Simulation summary

## non-crystalline InGaZnO4, reaction Zn-O + CH3OH → Zn-OCH3 + H-O of one molecule with one Zn-O bond, at one 2.01 Å bond picked as typical, with the attacked Zn bonded to 4 O, and the leaving O to 2 Zn and 2 In at angles of 107°, 118° and 127° to the bond, before the molecule comes
r2SCAN+rVV10 results
remark: a learned potential made the glass
QTAIM charge of the attacked Zn center: 1.27 e
Bader charge on the leaving O atom: -1.28 e